Computed values

Compound & Symmetry & System & Theory & Calculated energy band gap [eV] \\
\hline
tetragonal B$_7$NP$_6$ & I$\bar{4}$m2, no. 119 & uniaxial [001] strain of -3.6%, laterally clamped & B3PW91 & 1.64 \\
monoclinic Cu$_2$GeHgS$_2$SeTe & Cm, no. 8 & - & DFT (PBEsol) & 0.00 \\